[r2SCAN+rVV10] hydroxyl-covered MgO(111) with a starting bridging OH coverage of 13.1 nm⁻², after ligand exchange of 13.1 OH per nm² for Cl, 0.92 nm² cell (remark: a rebuilt layer, which a real surface needn't reach): VBM of the upper half of the slab vs. vacuum = -7.44 eV
[PBE0-D3(BJ)] gas-phase reaction Ir(iPr-amd)(chd) → Ir(iPr-amd) + chd, chd: 1,3-cyclohexadiene, iPr-amd: N,N'-diisopropylacetamidinato (remark: not checked against measurements): enthalpy of bond dissociation at 298 K = 418.2 kJ mol⁻¹, ΔS_rxn at 298 K and 1 bar = 207 J/(mol K)
[harmonic transition-state theory on RPBE//rev-vdW-DF2] conversion of adsorbed RuF₅ and adsorbed silicon into adsorbed RuF₄ and adsorbed SiF on Ru(0001): log10 of the forward rate constant in site⁻¹ s⁻¹ at 200 °C and unit coverages = 8.2, log10 of the forward rate constant in site⁻¹ s⁻¹ at 300 °C and unit coverages = 9.0, log10 of the forward rate constant in site⁻¹ s⁻¹ at 400 °C and unit coverages = 9.6, common logarithm of the rate constant of the back reaction in s⁻¹ per site, at 300 °C and unit coverages = -6.7
[RPBE ΔSCF on r2SCAN+rVV10 geometries] p(2×1)-O/Mo(110) (0.5 ML, threefold hollow), Cl atom (bonded to 3 Mo of the surface) of reacted Si(nPr)Cl3 (split into C3H7Cl2Si (on O) and Cl (on Mo)), coverage 0.89 per nm² (remark: its lab check passed, but had no case like this; other products may be lower): Cl 2p3/2 core-level binding energy relative to EF (calibrated against one experimental peak) = 199.14 eV